According to r2SCAN, Cu3GeO4 (space group Pmn21) has a volume of 11.5 Å3/atom.
At the MACE-MPA-0 (machine-learned potential) level, the Ti-Ir-Rh-Al compound TiIrRhAl (space group Imm2, No. 44) shows a volume of 14.4 Å3/atom.
At the MACE-MPA-0 (machine-learned potential) level, CaNbO3 (space group Pnma) shows a volume of 12.6 Å3/atom.
At the r2SCAN+rVV10 level, the In-Bi compound InBi$_{2}$ (space group P6/mmm, No. 191) shows a volume of 30.7 Å3/atom.